Calculated properties

We ran PBEsol on CuGa2SiN4 [P-6m2] (ε_biax = +1.5% in the (0001) plane) and found that its ε⊥ (normal to the (0001) plane) is -1.070 %.
When In5GaPAs5 [P3m1] is calculated with GFN1-xTB (tight binding), the atomic volume is 26.8 Å3/atom.